Simulation summary

When F migration by the interstitial mechanism in Nb2N (space group P-31m) (at the highest saddle for diffusion within the (001) plane, F next to 4 Nb and 2 N) is calculated with r2SCAN meta-GGA, the shortest F-Nb distance is 2.12 Å, the shortest F-N distance is 2.62 Å, the distance of F from the nearest ideal Nb site is 1.72 Å and the length of F's hop is 1.75 Å.